First-principles data

## a-InGaZnO<sub>4</sub> (cooling rate 270 K/ps), O atom (bonded to 2 In and 2 Zn; 3.98 Å from the defect) at interstitial H (charge +1; as a hydroxyl; nearest metals Ga at 2.4 Å, Zn at 2.5 Å, Zn at 2.6 Å, In at 2.9 Å and Zn at 2.9 Å)
HSE06 on r2SCAN geometries results
remark: such values missed their lab check; a learned potential made the glass; includes a lasting rearrangement of the glass
quadrupole coupling C_Q of ¹⁷O: 2.28 MHz